Calculated properties

orthorhombic RePt3Fe4 in #42 by r²SCAN (remark: not the ground state; doubtful: it includes the strain energy of another functional's geometry) → ΔE_mix vs. Pmma ReFe and Pmma PtFe 126.1 meV atom⁻¹